{"compound": "MnCo", "space_group": "Pmma", "system": "+0.5% biaxial strain in the (001) plane", "method": "hybrid DFT (HSE06)", "computed VBM–CBM gap [eV]": 0.00}